amorphous InGaZnO4 of low density (4.75 g/cm³), O atom (bonded to 2 In and 1 Ga; 3.00 Å from the defect) at an O vacancy (charge 0; the missing O was bonded to 1 In and 1 Ga; nearest metals In at 1.6 Å, Ga at 1.6 Å, In at 3.2 Å, Zn at 3.6 Å and Ga at 3.8 Å); DFT-r2SCAN (remark: not checked against measurements; a learned potential made the glass; with the core hole its sign may differ); initial-state oxygen 1s core-electron binding energy minus its mean value in the film without defects -0.32 eV; ΔEB(O 1s, initial state) with respect to the same site in the defect-free cell 0.02 eV